Computed values

| compound | case | theory | remark | bond length O-Zn [Å] | bond length O-Ga [Å] | bond length O-Ti (to the adsorbate) [Å] |
|---|---|---|---|---|---|---|
| amorphous InGaZnO4 with 6.9 OH per nm² | surface O atom (bonded to Zn and Ga, and to Ti of the adsorbate; 0.6 Å below the adsorbate-free surface's top heavy atom) beside the adsorbed product of the step O-H* + Ti(NMe2)4 → O-Ti(NMe2)3* + HNMe2, coverage 0.86 per nm² | r2SCAN+rVV10 | one small patch, and a learned potential made the glass; the surface is metastable, as it has a lower form; the product may have lower forms | 1.88 | 1.94 | 1.98 |